* YSc₂Ru₂ in P4/mbm: r2SCAN Y 4d orbital occupancy per atom 2.1, centre of gravity of the occupied Y 4d states with respect to the Fermi energy -2.04 eV, Sc 3d orbital occupancy per atom 1.7, centre of gravity of the occupied Sc 3d states with respect to the Fermi energy -2.02 eV, Ru 4d orbital occupancy per atom 7.6, centre of gravity of the occupied Ru 4d states with respect to the Fermi energy -1.88 eV
* TbFe₂B₂ in I4/mmm: r2SCAN Tb 5d orbital occupancy per atom 2.1, centre of gravity of the occupied Tb 5d states with respect to the Fermi energy -3.27 eV, Fe 3d orbital occupancy per atom 6.7, centre of gravity of the occupied Fe 3d states with respect to the Fermi energy -2.73 eV, B 2p orbital occupancy per atom 2.6, centre of gravity of the occupied B 2p states with respect to the Fermi energy -3.22 eV
* Rb₂VIBr₅ in Imm2: r2SCAN+U+rVV10 Rb 4p orbital occupancy per atom 6.0, centroid of the occupied Rb 4p PDOS (E_VBM = 0) -9.84 eV, V 3d orbital occupancy per atom 3.4, centroid of the occupied V 3d PDOS (E_VBM = 0) -2.68 eV, I 5p orbital occupancy per atom 5.4, centroid of the occupied I 5p PDOS (E_VBM = 0) -1.29 eV
* MoMn₄SiC in Cmc2₁: r2SCAN Mo 4d orbital occupancy per atom 5.4, centre of gravity of the occupied Mo 4d states with respect to the Fermi energy -2.77 eV, Mn 3d orbital occupancy per atom 5.7, centre of gravity of the occupied Mn 3d states with respect to the Fermi energy -2.63 eV, Si 3p orbital occupancy per atom 3.2, centre of gravity of the occupied Si 3p states with respect to the Fermi energy -4.30 eV
* YbRhIn in Pnma: r2SCAN In 5s orbital occupancy per atom 1.0, centre of gravity of the occupied In 5s states with respect to the Fermi energy -6.10 eV, In 5p orbital occupancy per atom 1.9, centre of gravity of the occupied In 5p states with respect to the Fermi energy -2.81 eV
* PtZnGa in P4/nmm: r2SCAN Pt 5d orbital occupancy per atom 9.2, centre of gravity of the occupied Pt 5d states with respect to the Fermi energy -3.79 eV, Zn 3d orbital occupancy per atom 10, centre of gravity of the occupied Zn 3d states with respect to the Fermi energy -7.25 eV, Ga 4s orbital occupancy per atom 1.2, centre of gravity of the occupied Ga 4s states with respect to the Fermi energy -6.82 eV
* La₄AsP₂S in Imma: r2SCAN+rVV10 La 5d orbital occupancy per atom 1.9, La 4f orbital occupancy per atom 0.2, centre of gravity of the occupied La 4f states with respect to the Fermi energy -2.20 eV, As 4s orbital occupancy per atom 1.5, centre of gravity of the occupied As 4s states with respect to the Fermi energy -10.28 eV, As 4p orbital occupancy per atom 3.8
* Sc₅Mg₂RuRh₂ in P4/mbm: r2SCAN Sc 3d orbital occupancy per atom 1.9, centre of gravity of the occupied Sc 3d states with respect to the Fermi energy -1.90 eV, Ru 4d orbital occupancy per atom 7.6, centre of gravity of the occupied Ru 4d states with respect to the Fermi energy -2.05 eV, Rh 4d orbital occupancy per atom 8.6, centre of gravity of the occupied Rh 4d states with respect to the Fermi energy -2.79 eV
* Mg₂Pd₂Pt₃ in C2/m: r2SCAN Pd 4d orbital occupancy per atom 9.4, centre of gravity of the occupied Pd 4d states with respect to the Fermi energy -2.80 eV, Pt 5d orbital occupancy per atom 9.2, centre of gravity of the occupied Pt 5d states with respect to the Fermi energy -3.03 eV
* KPd2Bi2 in C2/m: r2SCAN+rVV10 Bi 6p orbital occupancy per atom 3.4, centre of gravity of the occupied Bi 6p states with respect to the Fermi energy -2.95 eV
* ScZr₄Ti in C2/c: r2SCAN Sc 3d orbital occupancy per atom 1.8, centre of gravity of the occupied Sc 3d states with respect to the Fermi energy -1.04 eV, Zr 4d orbital occupancy per atom 3.2, centre of gravity of the occupied Zr 4d states with respect to the Fermi energy -1.26 eV, Ti 3d orbital occupancy per atom 2.8, centre of gravity of the occupied Ti 3d states with respect to the Fermi energy -1.15 eV
* YTaCo in P4/nmm: r2SCAN Y 4d orbital occupancy per atom 2.1, centre of gravity of the occupied Y 4d states with respect to the Fermi energy -1.60 eV, Ta 5d orbital occupancy per atom 4.1, centre of gravity of the occupied Ta 5d states with respect to the Fermi energy -2.31 eV, Co 3d orbital occupancy per atom 7.9, centre of gravity of the occupied Co 3d states with respect to the Fermi energy -1.97 eV